| formula | space group | system | functional | remark | density of states within about 0.4 eV of the Fermi level [states/eV per atom] |
|---|---|---|---|---|---|
| TiPd₂ | I4/mmm | Li(Pd) defect, 1 in every 18 substituted | r2SCAN-L | - | 0.619 |
| Cu₃Al | C2/m | - | DFT-PBEsol | doubtful: it relaxed to a cell whose proportions differ from the given one's by over 8% | 0.274 |